At the PET-OMat-S (machine-learned potential) level, the iron titanium sulfide FeTi2S4 (space group F-43m, #216) (+3% (111) biaxial strain) shows an average volume per atom of 18.6 Å³ per atom.